DFT results

formula & space group & measured & theory & result \\
\hline
LiWOs2 & Fm-3m, no. 225 & - & DFT-r2SCAN & mass per unit volume 17.19 g/cc; decomposition energy (negative if stable) 61 meV per atom; cohesive energy of the solid 6.42 eV atom⁻¹; total DOS at the Fermi energy 0.71 per eV per atom \\
YNi2Sn2 & I4/mmm, no. 139 & - & DFT-r2SCAN & mass per unit volume 7.54 g/cc; decomposition energy (negative if stable) 75 meV per atom; cohesive energy of the solid 4.43 eV atom⁻¹; total DOS at the Fermi energy 0.64 per eV per atom \\
ferric chloride (FeCl3) & Fddd, no. 70 & FeCl3 (R-3): density 2.898 g/cm³ (298 K) & r2SCAN+U+rVV10 & mass per unit volume 2.92 g/cc; decomposition energy (negative if stable) -73 meV per atom \\
Mo3S4 & Pbam, no. 55 & Mo3S4 (R-3): density 5.2 g/cm³ (X-ray density from lattice parameters) & DFT-r2SCAN & mass per unit volume 6.17 g/cc; decomposition energy (negative if stable) 208 meV per atom; cohesive energy of the solid 4.73 eV atom⁻¹; total DOS at the Fermi energy 0.48 per eV per atom \\